Computed values

1. GeSi7C8 (F-43m): HSE theoretical smallest direct gap 2.307 eV
2. NaLuO$_2$ (P6$_3$/mmc), under 6 GPa: HSE theoretical smallest direct gap 5.689 eV
3. SrAg$_2$SiS$_4$ (I222): HSE theoretical smallest direct gap 2.338 eV, harmonic average of the effective mass of holes over crystal directions 0.424 mₑ
4. half-Heusler ScRhTe: HSE theoretical smallest direct gap 1.071 eV